DFT results

rev-vdW-DF2 predicts that a slab cut parallel to the (100) plane of Pd2Zn2Zr (thickness ≈ 11 Å, indices referred to the ordered cell) has a density of states within about 0.2 eV of the Fermi level of 0.693 states/eV per atom. r2SCAN gives the (100) surface of Y3IrO in Cmcm (7.3 Å film) a density of states within about 0.2 eV of the Fermi level of 0.577 states/eV per atom. HSE06 predicts that AlIn2N2P in Imm2 has a density of states within about 0.2 eV of the Fermi level of 0.092 states/eV per atom. r2SCAN gives the (0 1 0) facet of alpha-IrLi2O3 (t_film = 4.2 Å) a density of states within about 0.2 eV of the Fermi level of 0.647 states/eV per atom. TM gives a slab cut parallel to the (100) plane of SZr (with a thickness of about 9 Å) a density of states within about 0.2 eV of the Fermi level of 0.644 states/eV per atom. MS-PBEl predicts that the (001) surface of YPt2Ge in Pnma (8.3 Å film) (remark: doubtful) has a density of states within about 0.2 eV of the Fermi level of 0.394 states/eV per atom. r2SCAN predicts that the (1 0 0) facet of IrNiTaZn in I-4m2 (t_film = 7.8 Å) has a density of states within about 0.2 eV of the Fermi level of 0.657 states/eV per atom. r2SCAN predicts that the (11-20) facet of Co2LaRu in R3m (t_film = 8.3 Å) has a density of states within about 0.2 eV of the Fermi level of 0.695 states/eV per atom, a spin polarisation near the Fermi level of -33.00 % and a largest spin moment on one atom of 2.067 μB. PBEsol predicts that AsC2InV4 in P-6m2 has a density of states within about 0.2 eV of the Fermi level of 0.619 states/eV per atom, a shear modulus (Hill average) of 119.5 GPa, a Young's modulus (Hill average) of 296.2 GPa, an elastic constant C11 of 331.4 GPa, an elastic constant C12 of 98.99 GPa and an elastic constant C13 of 131.1 GPa. PBEsol predicts that the (0 0 1) facet of pyrite-type PdSe2 (t_film = 12.5 Å) (remark: doubtful) has a density of states within about 0.2 eV of the Fermi level of 0.533 states/eV per atom. PBEsol predicts that the (1 1 0) facet of GeRh2Zn in P4/mmm (t_film = 4.2 Å) has a density of states within about 0.2 eV of the Fermi level of 0.673 states/eV per atom. rVV10 predicts that a 2D sheet of CoSe in R-3m (2-layer stack) has a density of states within about 0.2 eV of the Fermi level of 1.048 states/eV per atom.